Simulation summary

| crystal | symmetry | theory | volume [Å³/atom] |
|---|---|---|---|
| Si2O3(OH)2 | C2 | r²SCAN+rVV10 | 12.1 |
| Zn2PdF8 | C2/m | r2SCAN | 11.8 |
| Ni2Pd3Zn | Cmmm | r2SCAN | 13.3 |
| Na4VS4 | I-42m | r²SCAN+rVV10 | 25.7 |